Calculated properties

TaWSSe3 (Cm), Sb substituting for Se (site 1 of 6), 1 in 12 by HSE06+D3(BJ) -> DOS within ~0.4 eV of E_F 0.199 states/eV per atom
Ti-Nb-Fe compound TiNbFe4 (#164) by DFT (PBEsol) (remark: doubtful) -> DOS within ~0.4 eV of E_F 1.295 states/eV per atom, spin polarization P close to the Fermi level -1.54 %, largest local magnetic moment (spin contribution) 0.715 Bohr magnetons
Mg-La-Zn-In compound MgLaZnIn2 (#119), neutral missing In atom, 25 atoms per supercell by r2SCAN meta-GGA -> DOS within ~0.4 eV of E_F 0.442 states/eV per atom
La5Si3O (#193), F substituting for O, substitution level 1/4 by r2SCAN meta-GGA -> DOS within ~0.4 eV of E_F 0.577 states/eV per atom
Ru-Pt compound RuPt (#166) by BEEF-vdW -> DOS within ~0.4 eV of E_F 1.315 states/eV per atom
calcium germanide (Ca5Ge3) (#140), Si substituting for Ge (8-fold site), substitution level 1/12 by DFT (PBEsol) -> DOS within ~0.4 eV of E_F 0.537 states/eV per atom
Zr-Fe-Ga compound ZrFe5Ga7 (#8) by HSE06 hybrid DFT -> DOS within ~0.4 eV of E_F 0.300 states/eV per atom, spin polarization P close to the Fermi level -22.28 %, largest local magnetic moment (spin contribution) 2.981 Bohr magnetons
Cu-In compound Cu3In (#12), Al substituting for In, substitution level 1/8 by SOGGA -> DOS within ~0.4 eV of E_F 0.287 states/eV per atom
titanium niobium germanide (Ti3NbGe8) (#21) by HSE12s -> DOS within ~0.4 eV of E_F 0.257 states/eV per atom
titanium tantalum germanide (TiTaGe) (#157), neutral missing Ta atom, 27 atoms per supercell by r2SCAN+SOC -> DOS within ~0.4 eV of E_F 0.539 states/eV per atom
manganese vanadium boride (Mn7VB8) (#9), dopants on mutually distant sites by r2SCAN meta-GGA -> DOS within ~0.4 eV of E_F 0.409 states/eV per atom, spin polarization P close to the Fermi level 16.88 %, total spin moment m_s of the cell 29.67 Bohr magnetons, largest local magnetic moment (spin contribution) 2.337 Bohr magnetons, energy change ΔE on forming the pair from isolated defects -0.043 eV
Pt-Cu-Al compound Pt2Cu4Al9 (#146), neutral missing Al atom (site 5 of 5), 30 atoms per supercell by r2SCAN+D3(BJ) -> DOS within ~0.4 eV of E_F 0.187 states/eV per atom
Zr-Au-Ga compound Zr6AuGa (#200), Al substituting for Ga, substitution level 1/4 by HSE12 -> DOS within ~0.4 eV of E_F 0.609 states/eV per atom
YPtCuGa2 (P4/nmm), Al substituting for Pt, 1 in 6 by r2SCAN meta-GGA -> DOS within ~0.4 eV of E_F 0.443 states/eV per atom
TaRh (P21/m), Nb substituting for Ta, 1 in 16 by DFT (PBEsol) -> DOS within ~0.4 eV of E_F 0.746 states/eV per atom
La14AlSn (P4/mmm) by r2SCAN meta-GGA -> DOS within ~0.4 eV of E_F 1.283 states/eV per atom